DFT results

| Formula | Symmetry | Functional | Mobility with 10¹⁹ electrons per cm³ at 600 K by AMSET [cm²/(V s)] |
|---|---|---|---|
| Ag₂In₂Te₃S | C2, no. 5 | AMSET without the carriers' screening of phonons (r2SCAN's bands fitted to HSE06's, with spin-orbit coupling) | 191 |
| InGeSe | R-3m, no. 166 | AMSET without the carriers' screening of phonons (r2SCAN's bands fitted to HSE06's, with spin-orbit coupling) | 410 |